An O atom (bonded to 1 In, 1 Ga and 1 Zn; to 2 In, 1 Ga and 1 Zn without the defect; 2.19 Å from the defect) at an O vacancy holding one H (charge +1; as H on metal; the missing O was bonded to 2 In and 1 Ga; nearest metals In at 2.1 Å, In at 2.2 Å, Ga at 2.9 Å, Zn at 3.8 Å and Zn at 4.1 Å) in low-density amorphous structure of InGaZnO$_{4}$ at 5.53 grams per cubic centimetre was studied in r²SCAN (remark: such values missed their lab check; a learned potential made the glass), where its C_Q (e²qQ/h) of ¹⁷O equals 4.40 MHz and its quadrupole asymmetry parameter η equals 0.79.